[DFT (r2SCAN)] AuZnAl (F-43m, #216): lowest plasma energy ħω_p over all polarisations = 8.78 eV, solar absorption efficiency of a flat surface = 16 %, plasmonic FOM (−Re ε/Im ε) at 633 nm = 4.11, reflectance at 633 nm = 90 %, visible light transmittance of a film 10 nm thick = 47 %
[r2SCAN+D4] Zr2Se3 (R3m, #160): lowest plasma energy ħω_p over all polarisations = 1.10 eV, plasmonic FOM (−Re ε/Im ε) at 633 nm = 0.00, reflectance at 633 nm = 37 %, solar absorption efficiency of a flat surface = 67 %
[r2SCAN+rVV10] Hg4O (Pmma, #51): lowest plasma energy ħω_p over all polarisations = 0.94 eV, solar absorption efficiency of a flat surface = 55 %, plasmonic FOM (−Re ε/Im ε) at 633 nm = 0.00, reflectance at 633 nm = 49 %, visible light transmittance of a film 10 nm thick = 19 %, reflectance difference between polarizations at 633 nm = 6 points
[r2SCAN+rVV10] Li7F (R-3m), wavelength: 633, thickness: 10: lowest plasma energy ħω_p over all polarisations = 0.23 eV, reflectance at 633 nm = 97 %, plasmonic FOM (−Re ε/Im ε) at 633 nm = 18.08, CIE L* = 97, a* (redness/greenness) = -3, b* = 13